At the harmonic transition-state theory on r²SCAN+rVV10//rev-vdW-DF2 level, CH3NH* → CH2NH* + H* on the Al-terminated D0₂₃ ZrAl3(110) surface (remark: the same calculation in rev-vdW-DF2 missed its lab check on barriers) shows a log10 of the forward rate coefficient in s⁻¹ at 200 °C of -9.3, a log10 of the forward rate coefficient in s⁻¹ at 300 °C of -5.4, a log10 of the forward rate coefficient in s⁻¹ at 400 °C of -2.7 and a log10 kb (s⁻¹ per site, unit coverages) at 300 °C of 2.8.

According to harmonic transition-state theory on rev-vdW-DF2, the reaction MoH2(Cp)* → MoH(Cp)* + H* on Mo/Si-terminated tetragonal MoSi2(110) (remark: this method missed its lab check on barriers) has a log10 of the forward rate coefficient in s⁻¹ at 200 °C of 9.6, a log10 of the forward rate coefficient in s⁻¹ at 300 °C of 10.2, a log10 of the forward rate coefficient in s⁻¹ at 400 °C of 10.7 and a log10 kb (s⁻¹ per site, unit coverages) at 300 °C of 8.2.

According to harmonic transition-state theory on RPBE//rev-vdW-DF2, the decomposition of surface-bound CH3CH(CH3)OH to surface-bound CH3CH(CH3)O and H on Mo(110) with 10.7 coadsorbed O atoms per nm² (surface cell area 1.12 nm²) (remark: the layer has a lower arrangement that the search missed; may be too fast, as any rise to the separated fragments isn't counted) has a log10 of the forward rate coefficient in s⁻¹ at 200 °C of 6.3, a log10 of the forward rate coefficient in s⁻¹ at 300 °C of 7.5 and a log10 of the forward rate coefficient in s⁻¹ at 400 °C of 8.3.

According to harmonic transition-state theory on optB88-vdW//rev-vdW-DF2, the reaction Ru(CH3C(CH2)CHC(CH2)CH2)(dmpd)* → Ru(dmpd)* + CH3C(CH2)CHC(CH2)CH2* on Ru(10-15) (dmpd: 2,4-dimethylpentadienyl) (remark: the same calculation in rev-vdW-DF2 missed its lab check on barriers; only an estimate, as no saddle converged) has a log10 of the forward rate coefficient in s⁻¹ at 200 °C of 6.5, a log10 of the forward rate coefficient in s⁻¹ at 300 °C of 7.7, a log10 of the forward rate coefficient in s⁻¹ at 400 °C of 8.6 and a log10 kb (s⁻¹ per site, unit coverages) at 300 °C of -0.5.

According to harmonic transition-state theory on rev-vdW-DF2, the reaction SiCl4* → SiCl3* + Cl* on Si-terminated NbSi2(10-12) precovered with 6.5 CH3 per nm² (1.53 nm² cell) (remark: this method missed its lab check on clean surfaces' barriers; the surface itself rearranges; the barrier may be too high, as the path starts above the reactants' lowest state; may include a further rebuilding of the surface; the barrier may be too low, as DFT didn't follow the whole path; may be too fast, as any rise to the separated fragments isn't counted) has a log10 of the forward rate coefficient in s⁻¹ at 200 °C of -1.7, a log10 of the forward rate coefficient in s⁻¹ at 300 °C of 0.9 and a log10 of the forward rate coefficient in s⁻¹ at 400 °C of 2.8.

According to harmonic transition-state theory on r²SCAN+rVV10//rev-vdW-DF2, the reaction SiH3Cl* → SiH3* + Cl* on Co/Si-terminated CoSi(100) precovered with 4.3 PF3 per nm² (1.17 nm² cell) (remark: the same calculation in rev-vdW-DF2 missed its lab check on clean surfaces' barriers; it may split as it lands; the slab's lower magnetic state isn't used) has a log10 of the forward rate coefficient in s⁻¹ at 200 °C of 4.5, a log10 of the forward rate coefficient in s⁻¹ at 300 °C of 5.8 and a log10 of the forward rate coefficient in s⁻¹ at 400 °C of 6.7.

At the harmonic transition-state theory on RPBE//rev-vdW-DF2 level, SiHCl3(ads) → SiHCl2(ads) + Cl(ads) on C54 TiSi2(111) (Si termination, CH3 precoverage 8.8 nm⁻²) (surface cell area 1.36 nm²) (remark: the surface itself rearranges; the layer rearranges into a higher form than its reference, and a lower one may exist; may include a further rebuilding of the surface; a lower path may have been missed; may be too fast, as any rise to the separated fragments isn't counted; the reactant is unbound in this method, so this means little) shows a log10 of the forward rate coefficient in s⁻¹ at 200 °C of -19.9, a log10 of the forward rate coefficient in s⁻¹ at 300 °C of -14.3 and a log10 of the forward rate coefficient in s⁻¹ at 400 °C of -10.4.

At the harmonic transition-state theory on r²SCAN+rVV10//rev-vdW-DF2 level, decomposition of adsorbed cyclic CH2CH2CH2CH2CH into adsorbed cyclic CH2CH2CH2CHCH plus adsorbed H on θ-CuAl2(101) with Al/Cu termination (remark: the same calculation in rev-vdW-DF2 missed its lab check on barriers) shows a log10 of the forward rate coefficient in s⁻¹ at 200 °C of 1.4, a log10 of the forward rate coefficient in s⁻¹ at 300 °C of 3.4, a log10 of the forward rate coefficient in s⁻¹ at 400 °C of 4.8 and a log10 kb (s⁻¹ per site, unit coverages) at 300 °C of 6.5.

According to harmonic transition-state theory on optB88-vdW//rev-vdW-DF2, the reaction Ir(cod)(Cp)* → Ir(cyclo[CCH2CH2CHCHCH2CH2CH])(Cp)* + H* on Ir(111) precovered with 7.4 O per nm² (1.61 nm² cell, cod: 1,5-cyclooctadiene) (remark: the same calculation in rev-vdW-DF2 missed its lab check on clean surfaces' barriers; the barrier may be too high, as the path starts above the reactants' lowest state; may be too fast, as any rise to the separated fragments isn't counted) has a log10 of the forward rate coefficient in s⁻¹ at 200 °C of -0.8, a log10 of the forward rate coefficient in s⁻¹ at 300 °C of 1.7 and a log10 of the forward rate coefficient in s⁻¹ at 400 °C of 3.5.

According to harmonic transition-state theory on RPBE//rev-vdW-DF2, MoO2Cl2* → MoOCl2* + O* on Cl-precovered, Si-terminated Mo3Si(110) (7.4 Cl/nm²) (surface cell area 1.35 nm²) (remark: the layer rearranges into a higher form than its reference, and a lower one may exist; may be too fast, as any rise to the separated fragments isn't counted; the reactant is unbound in this method, so this means little) has a log10 of the forward rate coefficient in s⁻¹ at 200 °C of 10.3, a log10 of the forward rate coefficient in s⁻¹ at 300 °C of 10.8 and a log10 of the forward rate coefficient in s⁻¹ at 400 °C of 11.2.

According to harmonic transition-state theory on r²SCAN+rVV10//rev-vdW-DF2, *Al(CH3)2Cl + *NiCl2 → *Al(CH3)2Cl2 + *NiCl on Al-terminated NiAl(100) (remark: the same calculation in rev-vdW-DF2 missed its lab check on barriers; only an estimate, as no saddle converged; further bonds break past the saddle) has a log10(kf/s⁻¹) at 200 °C, per site at unit coverages of 8.6, a log10(kf/s⁻¹) at 300 °C, per site at unit coverages of 9.6, a log10(kf/s⁻¹) at 400 °C, per site at unit coverages of 10.3 and a log10 kb (s⁻¹ per site, unit coverages) at 300 °C of 13.1.

At the harmonic transition-state theory on RPBE//rev-vdW-DF2 level, scission of surface-bound SiF(CH3)3 into surface-bound SiF(CH3)2 and CH3 on Pt(111) (remark: the reactant is unbound in this method, so this means little) shows a log10 of the forward rate coefficient in s⁻¹ at 200 °C of -3.9, a log10 of the forward rate coefficient in s⁻¹ at 300 °C of -1.2 and a log10 of the forward rate coefficient in s⁻¹ at 400 °C of 0.7.

At the harmonic transition-state theory on r²SCAN+rVV10//rev-vdW-DF2 level, the reaction SiF* → F* + Si* on Rh(100) (remark: the same calculation in rev-vdW-DF2 missed its lab check on barriers) shows a log10 of the forward rate coefficient in s⁻¹ at 200 °C of -10.7, a log10 of the forward rate coefficient in s⁻¹ at 300 °C of -6.5, a log10 of the forward rate coefficient in s⁻¹ at 400 °C of -3.6 and a log10 kb (s⁻¹ per site, unit coverages) at 300 °C of 5.6.

According to harmonic transition-state theory on RPBE//rev-vdW-DF2, the reaction Co(iPr-amd)2* → Co(iPr-amd)* + iPr-amd* on Si-terminated CoSi2(111) precovered with 2.0 N(CH3)2 per nm² (1.49 nm² cell, iPr-amd: N,N'-diisopropylacetamidinate) (remark: a lower path may have been missed; only an estimate, as no saddle converged; may be too fast, as any rise to the separated fragments isn't counted; may be bound too weakly, as this method favours another spin; the reactant is unbound in this method, so this means little) has a log10 of the forward rate coefficient in s⁻¹ at 200 °C of -17.3, a log10 of the forward rate coefficient in s⁻¹ at 300 °C of -12.6 and a log10 of the forward rate coefficient in s⁻¹ at 400 °C of -9.2.

At the harmonic transition-state theory on rev-vdW-DF2 level, the reaction SiH3I* → SiH3* + I* on Ni/Si-terminated NiSi(010) (axes b < a < c) (remark: this method missed its lab check on barriers; it probably has a faster way to split) shows a log10 of the forward rate coefficient in s⁻¹ at 200 °C of 12.4, a log10 of the forward rate coefficient in s⁻¹ at 300 °C of 12.5, a log10 of the forward rate coefficient in s⁻¹ at 400 °C of 12.5 and a log10 of the reaction probability per gas-surface collision at 300 °C of 0.0.

At the harmonic transition-state theory on r²SCAN+rVV10//rev-vdW-DF2 level, the reaction hfac* → CF2C(O)CHC(CF3)O* + F* on Al/Cu-terminated η2-CuAl(001) (axes b < c < a) (hfac: hexafluoroacetylacetonate) (remark: the same calculation in rev-vdW-DF2 missed its lab check on barriers) shows a log10 of the forward rate coefficient in s⁻¹ at 200 °C of 12.9, a log10 of the forward rate coefficient in s⁻¹ at 300 °C of 12.8, a log10 of the forward rate coefficient in s⁻¹ at 400 °C of 12.8 and a log10 kb (s⁻¹ per site, unit coverages) at 300 °C of -4.7.

According to harmonic transition-state theory on optB88-vdW//rev-vdW-DF2, the reaction Zr(CH3O)(MeCp)2* → Zr(CH3O)(MeCp)* + (MeCp)* on Si-terminated ZrSi2(021) (axes c < a < b) (remark: the same calculation in rev-vdW-DF2 missed its lab check on barriers; a much lower path may exist) has a log10 of the forward rate coefficient in s⁻¹ at 200 °C of 1.7, a log10 of the forward rate coefficient in s⁻¹ at 300 °C of 3.7, a log10 of the forward rate coefficient in s⁻¹ at 400 °C of 5.1 and a log10 kb (s⁻¹ per site, unit coverages) at 300 °C of -1.7.

According to harmonic transition-state theory on rev-vdW-DF2, the dissociation of adsorbed Ru(CH2C(CH)CH2) into adsorbed Ru and adsorbed CH2C(CH)CH2 on Al/Ru-terminated RuAl(110) (remark: this method missed its lab check on barriers; the barrier may be far too high, as the path may not begin at the reactant's lowest pose) has a log10 of the forward rate coefficient in s⁻¹ at 200 °C of 1.8, a log10 of the forward rate coefficient in s⁻¹ at 300 °C of 3.7, a log10 of the forward rate coefficient in s⁻¹ at 400 °C of 5.1 and a log10 kb (s⁻¹ per site, unit coverages) at 300 °C of 8.5.

At the harmonic transition-state theory on RPBE//rev-vdW-DF2 level, the reaction Ti(N(CH3)2)2Cl2* → Ti(N(CH3)2)Cl2* + N(CH3)2* on Al-terminated γ-TiAl(110) precovered with 5.8 C2H5 per nm² (surface cell area 1.37 nm²) (remark: the surface itself rearranges; may include the slab's own magnetism; the layer rearranges into a higher form than its reference, and a lower one may exist; may include a further rebuilding of the surface; only an estimate, as no saddle converged; may be too fast, as any rise to the separated fragments isn't counted; the reactant is unbound in this method, so this means little) shows a log10 of the forward rate coefficient in s⁻¹ at 200 °C of -37.5, a log10 of the forward rate coefficient in s⁻¹ at 300 °C of -29.1 and a log10 of the forward rate coefficient in s⁻¹ at 400 °C of -23.1.

At the harmonic transition-state theory on RPBE//rev-vdW-DF2 level, Hf(NH2)I3(ads) → HfI3(ads) + NH2(ads) on mixed-terminated (Hf/N) HfN(100) shows a log10 of the forward rate coefficient in s⁻¹ at 200 °C of -2.1, a log10 of the forward rate coefficient in s⁻¹ at 300 °C of 0.5, a log10 of the forward rate coefficient in s⁻¹ at 400 °C of 2.4 and a log10 kb (s⁻¹ per site, unit coverages) at 300 °C of 10.6.

According to harmonic transition-state theory on rev-vdW-DF2, the reaction Sc(MeCp)3* → Sc(cyclo[C(CH2)CHCHCHCH])(MeCp)2* + H* on Al/Sc-terminated Al3Sc(111) precovered with 2.0 (MeCp) per nm² (surface cell area 2.03 nm²) (remark: this method missed its lab check on clean surfaces' barriers; the surface itself rearranges; may be too fast, as any rise to the separated fragments isn't counted) has a log10 of the forward rate coefficient in s⁻¹ at 200 °C of 4.5, a log10 of the forward rate coefficient in s⁻¹ at 300 °C of 6.0 and a log10 of the forward rate coefficient in s⁻¹ at 400 °C of 7.1.

According to harmonic transition-state theory on optB88-vdW//rev-vdW-DF2, the surface reaction SiH3CH3* → SiH2CH3* + H* over PtSi(011), Si-terminated, axes b < a < c, with a preadsorbed Cl density of 6.3 per nm² (surface cell area 1.58 nm²) (remark: the same calculation in rev-vdW-DF2 missed its lab check on clean surfaces' barriers; the surface itself rearranges) has a log10 of the forward rate coefficient in s⁻¹ at 200 °C of 4.0, a log10 of the forward rate coefficient in s⁻¹ at 300 °C of 5.1, a log10 of the forward rate coefficient in s⁻¹ at 400 °C of 5.9, a log10 kb (s⁻¹ per site, unit coverages) at 300 °C of 7.9 and a common logarithm of the reaction probability per surface collision from the gas phase at 300 °C, layer blocking not included of -7.5.

According to harmonic transition-state theory on RPBE//rev-vdW-DF2, the Langmuir–Hinshelwood reaction between Si3H8* and I* giving SiH3SiH2SiH2* and HI* on Si-terminated HfSi(210) (axis convention b < c < a) (remark: an adsorbate has partly split) has a log10(kf/s⁻¹) at 200 °C, per site at unit coverages of 1.2, a log10(kf/s⁻¹) at 300 °C, per site at unit coverages of 3.2, a log10(kf/s⁻¹) at 400 °C, per site at unit coverages of 4.7 and a log10 kb (s⁻¹ per site, unit coverages) at 300 °C of 11.6.

According to harmonic transition-state theory on rev-vdW-DF2, TaF5* → TaF4* + F* on I-precovered, Si-terminated TaSi2(10-12) (6.5 I/nm²) (surface cell area 1.53 nm²) (remark: this method missed its lab check on clean surfaces' barriers; the surface itself rearranges; an adsorbed state may be short-lived; the search may have missed a lower arrangement of the layer; may be too fast, as any rise to the separated fragments isn't counted) has a log10 of the forward rate coefficient in s⁻¹ at 200 °C of -4.0, a log10 of the forward rate coefficient in s⁻¹ at 300 °C of -1.2 and a log10 of the forward rate coefficient in s⁻¹ at 400 °C of 0.7.

At the harmonic transition-state theory on optB88-vdW//rev-vdW-DF2 level, the reaction Al(N(CH3)2)(iPr-amd)* → Al(iPr-amd)* + N(CH3)2* on Al-terminated Ni2Al3(10-11) (iPr-amd: N,N'-diisopropylacetamidinate) (remark: the same calculation in rev-vdW-DF2 missed its lab check on barriers) shows a log10 of the forward rate coefficient in s⁻¹ at 200 °C of 4.7, a log10 of the forward rate coefficient in s⁻¹ at 300 °C of 6.1, a log10 of the forward rate coefficient in s⁻¹ at 400 °C of 7.0 and a log10 kb (s⁻¹ per site, unit coverages) at 300 °C of 6.3.